Crystal & Space group & Method & Position of the ³T_2(³F) band of Ni²⁺ [eV] & Ni²⁺ ³A_2 → ³T_1(F) transition energy [eV] & Ni²⁺ ³A_2 → ³T_1(P) transition energy [eV] \\
\hline
O$_{12}$Ti$_{5}$Zn$_{2}$ & P6$_{3}$mc & NEVPT2 & 0.79 & 1.36 & 3.04 \\
Mg4Si7O18 & Cccm & NEVPT2 & 0.93 & 1.61 & 3.22 \\
MgMoO$_{6}$Pt & P312 & NEVPT2 & 0.89 & 1.52 & 3.18 \\
magnesium dimolybdate & Pa-3 & NEVPT2 & 1.04 & 1.76 & 3.38 \\